r²SCAN+D3(BJ)-ATM gives the (110) surface of PtAu4Ag4 (I4/mmm) (12.1 Å film) a γ_surf of 1.22 J m-2.
PBEsol predicts that a (010)-oriented surface of monoclinic Ca2N2S (C2/c) (3.9 Å film) has a γ_surf of 0.77 J m-2.
r2SCAN predicts that the (100) surface of Ir8Cu (I4/mmm) (8.1 Å film) has a γ_surf of 3.03 J m-2.
HSE06 predicts that a (110)-oriented surface of tetragonal NiAg8 (I4/mmm) (18.0 Å film) (remark: doubtful: it includes the strain energy of another functional's geometry) has a γ_surf of 0.81 J m-2.
r²SCAN+rVV10 predicts that a (001)-oriented surface of tetragonal WMo2O6 (P42/mnm) (8.1 Å film) has a γ_surf of 1.58 J m-2.
HSE06 predicts that a (110)-oriented surface of orthorhombic UAu2Al2 (Cmme) (4.3 Å film) (remark: not the ground state; doubtful: it includes the strain energy of another functional's geometry) has a γ_surf of 1.28 J m-2.
HSE12s gives the (10-10) surface of Nb4W3Mo2 (P-3m1) (15.6 Å film) (remark: doubtful: it includes the strain energy of another functional's geometry) a γ_surf of 3.42 J m-2.
HSE06 gives a (110)-oriented surface of tetragonal RuNi3Al4 (P4/mmm) (4.2 Å film) (remark: doubtful: it includes the strain energy of another functional's geometry) a γ_surf of 2.03 J m-2.
r²SCAN+D3(BJ) gives a (010)-oriented surface of monoclinic Ca5As4P4 (C2/m) (12.1 Å film) a γ_surf of 0.81 J m-2.
PET-OMat-S (machine-learned potential) gives a (001)-oriented surface of monoclinic VNbO4 (C2/m) (12.5 Å film) a γ_surf of 0.65 J m-2.
MACE-MPA-0 (machine-learned potential) predicts that a (11-20)-oriented surface of trigonal RbKCd2As2 (P-3m1) (9.0 Å film) has a γ_surf of 0.40 J m-2.
WC predicts that a (001)-oriented surface of monoclinic Nb5In2 (C2/m) (14.7 Å film) (remark: doubtful: it includes the strain energy of another functional's geometry) has a γ_surf of 2.19 J m-2.
PBEsol predicts that a (100)-oriented surface of double perovskite SFMO (I4/m) (8.3 Å film) has a γ_surf of 1.11 J m-2.
PBEsol gives the (11-20) surface of Al5P2Sb3 (R3m) (6.2 Å film) a γ_surf of 0.67 J m-2.
LDA gives a (001)-oriented surface of triclinic Ba2PN3 (P-1) (6.3 Å film) (remark: doubtful: it includes the strain energy of another functional's geometry) a γ_surf of 0.99 J m-2.
HSE06 predicts that the (110) surface of MgScNiCu (F-43m) (8.8 Å film) (remark: doubtful: it includes the strain energy of another functional's geometry) has a γ_surf of 1.28 J m-2.
SevenNet-0 (machine-learned potential) gives a (11-20)-oriented surface of hexagonal TaCrB4 (P6/mmm) (7.6 Å film) a γ_surf of 1.96 J m-2.
HSE06 gives the (001) surface of MnNiGe (Pnma) (7.0 Å film) (remark: doubtful: it includes the strain energy of another functional's geometry) a γ_surf of 1.52 J m-2.
HSE06 predicts that a (110)-oriented surface of tetragonal Pd4NiIn5 (P4/mmm) (4.5 Å film) (remark: doubtful: it includes the strain energy of another functional's geometry) has a γ_surf of 0.94 J m-2.
PET-MAD-S 1.6 (machine-learned potential) predicts that a (11-20)-oriented surface of rhombohedral strontium hexafluorogermanate (R-3m) (7.1 Å film) has a γ_surf of 0.26 J m-2.
r2SCAN predicts that a (110)-oriented surface of orthorhombic Pd5Sn (Cmme) (6.8 Å film) has a γ_surf of 1.36 J m-2.
PET-OMat-S (machine-learned potential) predicts that a (100)-oriented surface of tetragonal Fe2PtNi (I4/mmm) (7.3 Å film) has a γ_surf of 2.34 J m-2.
r²SCAN+rVV10 gives the (100) surface of CrIr (Cmmm) (8.6 Å film) (remark: doubtful: the run may have ended in a false, metastable or unconverged electronic or spin state) a γ_surf of 3.22 J m-2.
EAM (force field) gives a (100)-oriented surface of tetragonal FeCoPt2 (I4/mmm) (9.4 Å film) a γ_surf of 2.63 J m-2.